Computed values

1. Au (Im-3m), As substituting for Au, 1 in 32: BEEF-vdW (remark: doubtful: it includes the strain energy of another functional's geometry) substitutional energy 0.76 eV
2. Ti2Pt2SSe7 (#156), Cl_{Se} (site 6 of 7), 1 in every 21 substituted: MS-B86bl (remark: doubtful: it includes the strain energy of another functional's geometry) substitutional energy -0.67 eV
3. monoclinic wolframite-type CuWO4, Y_{W}, 1 in every 4 substituted: r2SCAN meta-GGA (remark: not the ground state; doubtful: two programs disagree under PBEsol) substitutional energy 1.25 eV
4. CsC2N2I3 (#59), P_{N}, 1 in every 8 substituted: DFT-LDA (remark: doubtful: it includes the strain energy of another functional's geometry) substitutional energy 1.93 eV
5. anti-CdI2-type Ti2O, As_{Ti}, 1 in every 18 substituted: r2SCAN+SOC substitutional energy 1.17 eV
6. TlSbP2S6 (#4), In_{Tl}, 1 in every 4 substituted: TM (remark: doubtful: it includes the strain energy of another functional's geometry) substitutional energy 0.49 eV
7. La6PtSe5 (C2/m), Zr substituting for La (site 1 of 2), 1 in 18: DFT (PBEsol) substitutional energy 1.77 eV
8. Sc3In7 (#2), Nb_{Sc} (next to 10 In and 2 Sc), 1 in every 9 substituted: HSE06 hybrid DFT substitutional energy 1.27 eV